Computed values

## orthorhombic PbPdS2 (space group No. 74), at a pressure of 2 GPa
r2SCAN results
lattice parameter a: 6.485 Å
b lattice parameter: 11.66 Å
lattice constant c: 4.531 Å
D_calc: 7.323 g cm⁻³
average nearest-neighbor distance: 2.453 Å
minimum distance from Pd to its nearest neighbors: 2.330 Å

## lithium niobite (LiNbO2), under biaxial strain of +1% in the (0001) plane
WC results
remark: without LO-TO splitting
top zone-centre optical mode: 688 cm^-1

## rhombohedral LaYAl2O6 (space group No. 155)
PBE results
lattice parameter a: 5.362 Å
lattice constant c: 13.00 Å
D_calc: 5.813 g cm⁻³
average nearest-neighbor distance: 2.003 Å
minimum distance from La to its nearest neighbors: 2.407 Å
longest La–neighbour distance in the first coordination sphere: 2.407 Å

## trigonal GeSi3 (space group No. 156)
PBE results
cell volume per atom: 21.2 Å³/atom

## TiPtNi2Si4 (space group Pm)
r2SCAN results
calculated E_gap: 0.00 eV

## monoclinic YSc2N3 (space group No. 12)
PET-OMat-S+D3(BJ) (machine-learned potential) results
remark: without LO-TO splitting
top zone-centre optical mode: 637 cm^-1

## orthorhombic VPt2Si3 (space group No. 26), under biaxial strain of +3% in the (001) plane
r2SCAN results
cell volume per atom: 14.9 Å³/atom

## Ni2AuAg (space group P2/m)
AM05 results
remark: doubtful: it includes the strain energy of another functional's geometry
formation energy: 0.20 eV atom⁻¹